Computed values

reaction of [RuO(OH)4] with H3PO4 in water to give [RuO2(H2PO4)(OH)(H2O)] and H2O, ligand, in any protonation state: phosphate | PBE0-D3(BJ)/SMD//B3LYP-D4 with no outer waters (remark: not checked against measurements, and ωB97M-V/SMD's mean absolute error on binding constants is 9.3 log units; a closed shell was kept, though an open one is lower) | log10 of the equilibrium constant at 25 °C: -2.2
reaction of [CrO2(OH)2] with C4H6O6 in water to give [CrO2(C4H5O6)(OH)] and H2O, ligand, in any protonation state: L-tartrate | PBE0-D3(BJ)/SMD//B3LYP-D4 with 12 explicit outer waters (remark: not checked against measurements, and ωB97M-V/SMD's mean absolute error on binding constants is 2.5 log units; a species often fell apart among outer waters) | log10 of the equilibrium constant at 25 °C: 1.3
aqueous conversion of Ru(OH)4(H2O)2, NO3⁻ and H⁺ into Ru(NO3)(OH)3(H2O)2 plus H2O, ligand, in any protonation state: nitrate | PBE0-D3(BJ)/SMD//B3LYP-D4 with 12 explicit outer waters (remark: not checked against measurements, and ωB97M-V/SMD's mean absolute error on binding constants is 2.5 log units) | log10 of the equilibrium constant at 25 °C: 0.4
solution-phase exchange [TeO(C2H3O2)(OH)4]⁻ + C2H4O2 ⇄ [TeO(C2H3O2)2(OH)3]⁻ + H2O (solvent: water), ligand, in any protonation state: acetate | ωB97M-V/SMD//B3LYP-D4 with 12 explicit outer waters (remark: not checked against measurements, and ωB97M-V/SMD's mean absolute error on binding constants is 2.5 log units) | log10 of the equilibrium constant at 25 °C: -4.4 | standard Gibbs energy of reaction at 25 °C: 25.1 kJ/mol
reaction of [MoO(OH)3(H2O)] with C2H5NO2 in water to give [MoO(C2H4NO2)(OH)2(H2O)] and H2O, ligand, in any protonation state: glycinate | ωB97M-V/C-PCM//B3LYP-D4 with no outer waters (remark: not checked against measurements, and ωB97M-V/SMD's mean absolute error on binding constants is 9.3 log units) | log10 of the equilibrium constant at 25 °C: 6.3
equilibrium [MoO3(OH)]⁻ + C6H6O3 ⇌ [MoO3(C6H5O3)(H2O)]⁻ in aqueous solution, ligand, in any protonation state: maltolate | PBE0-D3(BJ)/SMD//B3LYP-D4 with no outer waters (remark: not checked against measurements, and ωB97M-V/SMD's mean absolute error on binding constants is 9.3 log units) | log10 of the equilibrium constant at 25 °C: -2.2
the aqueous equilibrium [Sb(OH)3] + Br⁻ + H⁺ ⇌ [SbBr(OH)2(H2O)] | r2SCAN-D4/SMD//B3LYP-D4 with no outer waters and a literature proton hydration energy (remark: not checked against measurements, and ωB97M-V/SMD's mean absolute error on binding constants is 9.3 log units) | log10 of the equilibrium constant at 25 °C: 5.2
reaction of [TeO(OH)2(H2O)2] with H4SiO4 in water to give [Te(H3SiO4)(OH)3(H2O)] and H2O, ligand, in any protonation state: silicate | PBE0-D3(BJ)/SMD//B3LYP-D4 with 12 explicit outer waters (remark: not checked against measurements, and ωB97M-V/SMD's mean absolute error on binding constants is 2.5 log units) | log10 of the equilibrium constant at 25 °C: -1.9
ligand exchange [WO(OH)3(H2O)2] + C4H6O6 → [WO(C4H4O6)(OH)(H2O)] + 3 H2O in water, ligand, in any protonation state: L-tartrate | PBE0-D3(BJ)/SMD//B3LYP-D4 with 12 explicit outer waters (remark: not checked against measurements, and ωB97M-V/SMD's mean absolute error on binding constants is 2.5 log units) | log10 of the equilibrium constant at 25 °C: 6.8
equilibrium [WO3(OH)]⁻ + C2H6O2 ⇌ [WO2(C2H4O2)(OH)(H2O)]⁻ in aqueous solution, ligand, in any protonation state: ethylene glycol | ωB97M-V/C-PCM//B3LYP-D4 with no outer waters (remark: not checked against measurements, and ωB97M-V/SMD's mean absolute error on binding constants is 9.3 log units) | log10 of the equilibrium constant at 25 °C: 1.4
the aqueous equilibrium [Zr(OH)4(H2O)2] + H3P2O7⁻ + H⁺ ⇌ [Zr(P2O7)(H2O)6], ligand, in any protonation state: pyrophosphate | LC-ωPBE-D3(BJ)/SMD//B3LYP-D4 with no outer waters and a literature proton hydration energy (remark: not checked against measurements, and ωB97M-V/SMD's mean absolute error on binding constants is 9.3 log units) | log10 of the equilibrium constant at 25 °C: 18.3
solution equilibrium [Si(C3H2O4)(OH)4]^2- + C3H4O4 <=> [Si(C3H2O4)2(OH)2]^2- + 2 H2O with water as the solvent, ligand, in any protonation state: malonate | LC-ωPBE-D3(BJ)/SMD//B3LYP-D4 with no outer waters (remark: not checked against measurements, and ωB97M-V/SMD's mean absolute error on binding constants is 9.3 log units) | log10 of the equilibrium constant at 25 °C: 8.0
[WO4]²⁻(aq) + C9H7NO(aq) ⇌ [WO3(C9H6NO)(OH)]²⁻(aq), ligand, in any protonation state: 8-hydroxyquinolinate | ωB97M-V/SMD//B3LYP-D4 with 12 explicit outer waters (remark: not checked against measurements, and ωB97M-V/SMD's mean absolute error on binding constants is 2.5 log units) | log10 of the equilibrium constant at 25 °C: 5.1 | standard Gibbs energy of reaction at 25 °C: -28.9 kJ/mol
reaction of [WO2(OH)2(H2O)2] with C2H4O2 in water to give [WO2(C2H3O2)(OH)(H2O)2] and H2O, ligand, in any protonation state: acetate | ωB97M-V/SMD//B3LYP-D4 with no outer waters (remark: not checked against measurements, and ωB97M-V/SMD's mean absolute error on binding constants is 9.3 log units) | log10 of the equilibrium constant at 25 °C: -0.9 | standard Gibbs energy of reaction at 25 °C: 5.4 kJ/mol
the aqueous equilibrium [Hf(OH)4(H2O)2] + C4H6O4 ⇌ [Hf(C4H4O4)(OH)2(H2O)2] + 2 H2O, ligand, in any protonation state: succinate | ωB97M-V/C-PCM//B3LYP-D4 with no outer waters (remark: not checked against measurements, and ωB97M-V/SMD's mean absolute error on binding constants is 9.3 log units) | log10 of the equilibrium constant at 25 °C: 6.2
aqueous conversion of Ru(OH)4(H2O)2, HSO4⁻ and H⁺ into RuO(SO4)(H2O)4 plus H2O, ligand, in any protonation state: sulfate | ωB97M-V/C-PCM//B3LYP-D4 with no outer waters and a literature proton hydration energy (remark: not checked against measurements, and ωB97M-V/SMD's mean absolute error on binding constants is 9.3 log units) | log10 of the equilibrium constant at 25 °C: 6.8
ligand exchange [NbO(OH)3(H2O)2] + Br⁻ + H⁺ ⇌ [NbOBr(OH)2(H2O)2] + H2O in water | ωB97M-V/SMD//B3LYP-D4 with 12 explicit outer waters plus a DLPNO-CCSD(T) correction found without them (remark: not checked against measurements, and ωB97M-V/SMD's mean absolute error on binding constants is 2.5 log units) | log10 of the equilibrium constant at 25 °C: 1.3
the aqueous equilibrium [Zr(OH)4(H2O)2] + C8H6O4 ⇌ [Zr(C8H4O4)(OH)2(H2O)3] + H2O, ligand, in any protonation state: phthalate | ωB97M-V/SMD//B3LYP-D4 with 12 explicit outer waters (remark: not checked against measurements, and ωB97M-V/SMD's mean absolute error on binding constants is 2.5 log units) | log10 of the equilibrium constant at 25 °C: 9.3 | standard Gibbs energy of reaction at 25 °C: -53.2 kJ/mol
the aqueous equilibrium [WO(OH)3(H2O)2] + C3H4O4 ⇌ [WO(C3H2O4)(OH)(H2O)2] + 2 H2O, ligand, in any protonation state: malonate | r2SCAN-D4/SMD//B3LYP-D4 with 12 explicit outer waters (remark: not checked against measurements, and ωB97M-V/SMD's mean absolute error on binding constants is 2.5 log units) | log10 of the equilibrium constant at 25 °C: 5.0
reaction of [Hf(OH)4(H2O)2] with C6H5NO2 in water to give [Hf(C6H4NO2)(OH)3(H2O)2] and H2O, ligand, in any protonation state: picolinate | r2SCAN-D4/SMD//B3LYP-D4 with 12 explicit outer waters (remark: not checked against measurements, and ωB97M-V/SMD's mean absolute error on binding constants is 2.5 log units) | log10 of the equilibrium constant at 25 °C: 4.1
binding of C6H8O7 to aqueous [B(OH)4]⁻, giving [B(C6H5O7)(OH)]⁻ with release of 3 H2O, ligand, in any protonation state: citrate | PBE0-D3(BJ)/SMD//B3LYP-D4 with 12 explicit outer waters (remark: not checked against measurements, and ωB97M-V/SMD's mean absolute error on binding constants is 2.5 log units) | log10 of the equilibrium constant at 25 °C: 8.1
solution-phase exchange [Sb(OH)6]⁻ + C2H4O2 ⇄ [Sb(C2H3O2)(OH)5]⁻ + H2O (solvent: water), ligand, in any protonation state: acetate | r2SCAN-D4/SMD//B3LYP-D4 with 12 explicit outer waters (remark: not checked against measurements, and ωB97M-V/SMD's mean absolute error on binding constants is 2.5 log units) | log10 of the equilibrium constant at 25 °C: 1.4
reaction of [As(C2H4NO2)(OH)2] with C2H5NO2 in water to give [As(C2H4NO2)2(OH)] and H2O, ligand, in any protonation state: glycinate | PBE0-D3(BJ)/SMD//B3LYP-D4 with no outer waters (remark: not checked against measurements, and ωB97M-V/SMD's mean absolute error on binding constants is 9.3 log units) | log10 of the equilibrium constant at 25 °C: -3.1
the aqueous equilibrium [Zr(OH)2(H2O)6]²⁺ + C9H7NO ⇌ [Zr(C9H6NO)(OH)(H2O)4]²⁺ + 3 H2O, ligand, in any protonation state: 8-hydroxyquinolinate | PBE0-D3(BJ)/SMD//B3LYP-D4 with no outer waters (remark: not checked against measurements, and ωB97M-V/SMD's mean absolute error on binding constants is 9.3 log units) | log10 of the equilibrium constant at 25 °C: 9.3